Computed values

[r²SCAN shifted to the HSE06 gap] BaGe6N8 in Imm2: long-wavelength limit of the optical refractive index n_∞ = 2.19, high-frequency relative permittivity = 4.79, refractive index n (λ = 589 nm) = 2.25, Δn(λ → ∞) = 0.039, refractive-index anisotropy at 589 nm = 0.050, reciprocal dispersive power = 27
[r²SCAN shifted to the HSE06 gap] CuGdOSe in P4/nmm, No. 129: long-wavelength limit of the optical refractive index n_∞ = 2.63, high-frequency relative permittivity = 6.90, refractive index n (λ = 589 nm) = 2.83, Δn(λ → ∞) = 0.083, refractive-index anisotropy at 589 nm = 0.133, direct absorption edge (α = 1 μm⁻¹) = 2.50 eV
[r²SCAN shifted to the HSE06 gap] SnZnP₁₄ in Pnma, No. 62: long-wavelength limit of the optical refractive index n_∞ = 3.16, high-frequency relative permittivity = 9.98, refractive index n (λ = 589 nm) = 3.70, Δn(λ → ∞) = 0.313, refractive-index anisotropy at 589 nm = 0.498, direct absorption edge (α = 1 μm⁻¹) = 2.10 eV
[r²SCAN+rVV10 shifted to the HSE06 gap] YNa₂SbSe₄ in P2/m, No. 10: long-wavelength limit of the optical refractive index n_∞ = 2.86, high-frequency relative permittivity = 8.18, refractive index n (λ = 589 nm) = 3.35, Δn(λ → ∞) = 0.284, refractive-index anisotropy at 589 nm = 0.545, direct absorption edge (α = 1 μm⁻¹) = 2.08 eV
[r²SCAN shifted to the HSE06 gap + spin-orbit coupling] C₆H₁₆Br₄N₂Pb in P2₁/c, No. 14: long-wavelength limit of the optical refractive index n_∞ = 1.84, high-frequency relative permittivity = 3.39, refractive index n (λ = 589 nm) = 1.94, Δn(λ → ∞) = 0.054, refractive-index anisotropy at 589 nm = 0.096, direct absorption edge (α = 1 μm⁻¹) = 2.56 eV
[r²SCAN+rVV10 shifted to the HSE06 gap] Tl2ReCl5F in I4mm: long-wavelength limit of the optical refractive index n_∞ = 2.03, high-frequency relative permittivity = 4.12, refractive index n (λ = 589 nm) = 2.10, Δn(λ → ∞) = 0.044, refractive-index anisotropy at 589 nm = 0.058, reciprocal dispersive power = 18
[r²SCAN+rVV10 shifted to the HSE06 gap] VOF3 in Pna21: long-wavelength limit of the optical refractive index n_∞ = 1.82, high-frequency relative permittivity = 3.31, refractive index n (λ = 589 nm) = 1.86, Δn(λ → ∞) = 0.045, refractive-index anisotropy at 589 nm = 0.050, reciprocal dispersive power = 29
[r²SCAN shifted to the HSE06 gap] Sr₃PbC₄O₁₂ in R32, No. 155: long-wavelength limit of the optical refractive index n_∞ = 1.67, high-frequency relative permittivity = 2.79, refractive index n (λ = 589 nm) = 1.69, Δn(λ → ∞) = 0.154, refractive-index anisotropy at 589 nm = 0.164, reciprocal dispersive power = 43